{"formula": "the gas-phase dissociative ionization e⁻ + MoOF3 → MoF3 + O⁺ + 2 e⁻", "xc": "B2GP-PLYP-D3(BJ)//ωB97X-D3(BJ)", "remark": "not checked against measurements", "thermochemical threshold at 0 K [eV]": 19.84}